Pt3TaMg2 (P4/mmm, #123), (101) face, 11.1 Å thick film; DFT-r2SCAN; mean distance to the closest neighbouring atom 2.694 Å; extent of the slab's atomic coordinates along the surface normal 11.04 Å; shortest nearest-neighbor distance 2.607 Å
cesium fluorosilicate (Cs2SiF6) (Fm-3m, #225); N12-SX; computed largest Eg near the Fermi energy 9.641 eV; computed E_gap (HOMO-LUMO) 9.641 eV
InSb2Se, sheet; DFT-r2SCAN; electronic DOS in a window of about ±0.4 eV centered on the Fermi energy 0.413 states/eV per atom
Al2Ga2In2AsSb5 (P1, #1); DFT-PBEsol; average volume per atom 29.6 Å³/atom
ZrHf4Se10 (C2/m, #12), isolated sheet, 1-layer; r2SCAN+D3(BJ)-ATM; E_vac − E_VBM 5.87 eV
TlCs2Cl5 (I4mm, #107), neutral vacant cesium site, 32-atom supercell, referenced to the pure elements; DFT-r2SCAN; ΔEf 5.96 eV
Sn3Ge5C2 (Imm2); PET-OMAD-S (machine-learned potential); average volume per atom 20.9 Å³/atom
PtTaTe5 (Cmcm, #63), neutral hydrogen interstitial defect, 42-atom supercell, referenced to the pure elements; rVV10; ΔEf 0.81 eV
cobalt(II) selenide (CoSe) (R-3m, #166); DFT-HSE06; electronic DOS in a window of about ±0.2 eV centered on the Fermi energy 0.603 states/eV per atom; ⟨vF⟩ 4.774 10⁵ m/s
Zr3TiNb2Sn2Pb (Amm2); OFR2; electronic DOS in a window of about ±0.4 eV centered on the Fermi energy 0.926 states/eV per atom
GaZn8Au6 (R-3, #148), (10-11) face, 11.9 Å thick film; DFT-HSE06 (remark: doubtful: it includes the strain energy of another functional's geometry); surface formation energy 0.93 J/m^2
2H-silicon carbide, copper dopant on a silicon site, 1 out of 36; DFT-PBEsol (remark: doubtful: the moment doesn't fit the electron count, so bands are partly filled on this k-mesh); net μ_spin per cell 1.222 Bohr magnetons; maximum site-projected spin moment 0.255 Bohr magnetons